DFT results

Formula	Space group	Case	Functional	Result	experiment
Al$_{2}$HfCN$_{2}$	I4/mmm	-	SevenNet-l3i5 (machine-learned potential)	lowest optical phonon at the zone centre (negative if imaginary) -190.5 cm⁻¹	-
MgTe$_{3}$	P$\bar{4}$2$_{1}$m	-	PBEsol	lowest optical phonon at the zone centre (negative if imaginary) 30.38 cm⁻¹	-
β-Y$_{2}$Si$_{2}$O$_{7}$	-	-	PBE	lowest optical phonon at the zone centre (negative if imaginary) 109.9 cm⁻¹	-
KYF$_{2}$I$_{2}$	R3m	-	PBE+D3(BJ)	lowest optical phonon at the zone centre (negative if imaginary) 31.49 cm⁻¹	-
Sc$_{3}$GaC	Pm$\bar{3}$m	-	PBE	lowest optical phonon at the zone centre (negative if imaginary) 129.6 cm⁻¹	-
AsI$_{3}$	R$\bar{3}$	-	rev-vdW-DF2	lowest optical phonon at the zone centre (negative if imaginary) 42.56 cm⁻¹	-
NbP	I4$_{1}$md	-	PBE	lowest optical phonon at the zone centre (negative if imaginary) 179.9 cm⁻¹	-
WMo$_{2}$N$_{3}$	C2/m	-	MACE-MPA-0 (machine-learned potential)	lowest optical phonon at the zone centre (negative if imaginary) 112.2 cm⁻¹	-
nitratine (NaNO$_{3}$)	-	-1% biaxial strain parallel to (0001)	PBE+D3	lowest optical phonon at the zone centre (negative if imaginary) 49.57 cm⁻¹	-
ZrTaSi$_{2}$	Pmc2$_{1}$	-	PET-OMAD-S (machine-learned potential)	lowest optical phonon at the zone centre (negative if imaginary) 111.9 cm⁻¹	-
TlInP$_{2}$	R3m	-2% biaxial strain parallel to (11$\bar{2}$0)	MACE-MPA-0+D3(BJ) (machine-learned potential)	lowest optical phonon at the zone centre (negative if imaginary) 37.84 cm⁻¹	-
Ag$_{2}$In$_{2}$SeS$_{3}$	C2	-	PET-MAD-S 1.6 (machine-learned potential)	lowest optical phonon at the zone centre (negative if imaginary) 17.04 cm⁻¹	-
ordered Mg$_{0.2}$Zn$_{0.8}$O	I$\bar{4}$m2	-	rigid-ion Morse (force field)	lowest optical phonon at the zone centre (negative if imaginary) 92.72 cm⁻¹	-
GeTiN$_{2}$	R$\bar{3}$m	-	MACE-MPA-0 (machine-learned potential)	lowest optical phonon at the zone centre (negative if imaginary) -315.8 cm⁻¹	-
Mo$_{3}$Si	Fm$\bar{3}$m	-	PET-OMat-S (machine-learned potential)	lowest optical phonon at the zone centre (negative if imaginary) 150.7 cm⁻¹	-
In$_{3}$ClBr$_{2}$	P$\bar{6}$m2	-	PET-OMat-S (machine-learned potential)	lowest optical phonon at the zone centre (negative if imaginary) 19.15 cm⁻¹	-
double perovskite Cs$_{2}$CuBiCl$_{6}$	-	-	PBE+D3	lowest optical phonon at the zone centre (negative if imaginary) 56.29 cm⁻¹	-
CdI2-type TiTe$_{2}$	-	-1.6% biaxial strain parallel to (0001)	rev-vdW-DF2	lowest optical phonon at the zone centre (negative if imaginary) 99.29 cm⁻¹	-
TiTaC$_{2}$	Pmmn	uniaxial strain ε = +2.4% along [100]	r2SCAN	lowest optical phonon at the zone centre (negative if imaginary) 115.1 cm⁻¹	-
geikielite (MgTiO$_{3}$)	R$\bar{3}$	under 2.5 GPa pressure	PBEsol	lowest optical phonon at the zone centre (negative if imaginary) 227.4 cm⁻¹	-
MgNiF$_{4}$	Cmmm	-	PET-OMat-S (machine-learned potential)	lowest optical phonon at the zone centre (negative if imaginary) 47.70 cm⁻¹	-
In$_{2}$AsBi	P$\bar{4}$m2	-	PET-MAD-S 1.6 (machine-learned potential)	lowest optical phonon at the zone centre (negative if imaginary) 25.86 cm⁻¹	-
1T-HfS$_{2}$	-	-2% biaxial strain parallel to (0001)	PET-MAD-S 1.6+D3(BJ) (machine-learned potential)	lowest optical phonon at the zone centre (negative if imaginary) 171.1 cm⁻¹	-
Ru$_{2}$AsSi	Fm$\bar{3}$m	-	r2SCAN	lowest optical phonon at the zone centre (negative if imaginary) 155.2 cm⁻¹	-
GeScSbSe$_{2}$Te$_{2}$	I$\bar{4}$m2	-	SevenNet-0 (machine-learned potential)	lowest optical phonon at the zone centre (negative if imaginary) -71.70 cm⁻¹	-
Ca$_{3}$In$_{2}$P$_{4}$	Pnnm	-	SevenNet-0 (machine-learned potential)	lowest optical phonon at the zone centre (negative if imaginary) 38.72 cm⁻¹	-
HfSn$_{2}$SiO$_{8}$	Cmmm	-	PBEsol	lowest optical phonon at the zone centre (negative if imaginary) 72.72 cm⁻¹; mean electronic relative permittivity 4.400; long-wavelength refractive index (mean over directions) 2.098	-
tetragonal ZnF$_{2}$	-	-	PBE	lowest optical phonon at the zone centre (negative if imaginary) 68.46 cm⁻¹; mean electronic relative permittivity 2.541; long-wavelength refractive index (mean over directions) 1.594; birefringence (extraordinary less ordinary index) 0.034	refractive index 1.497 (rutile, single crystal)
hexagonal ReB$_{2}$	-	uniaxial strain ε = -2% along [1$\bar{1}$00]	PBEsol	lowest optical phonon at the zone centre (negative if imaginary) 152.1 cm⁻¹	-
KLiTa$_{2}$O$_{6}$	R3	+1.5% biaxial strain parallel to (0001)	PBEsol	lowest optical phonon at the zone centre (negative if imaginary) -32.41 cm⁻¹; mean electronic relative permittivity 5.016; long-wavelength refractive index (mean over directions) 2.240; birefringence (extraordinary less ordinary index) -0.065	-
SnPtS$_{2}$Se$_{2}$	Pm	-	MACE-MPA-0+D3(BJ) (machine-learned potential)	lowest optical phonon at the zone centre (negative if imaginary) 27.14 cm⁻¹	-
cuprite Cu$_{2}$O	-	-	SevenNet-0 (machine-learned potential)	lowest optical phonon at the zone centre (negative if imaginary) -33.36 cm⁻¹	-